ruthenium monoboride (P6_3/mmc) / r²SCAN / volume per atom: 10 Å³/atom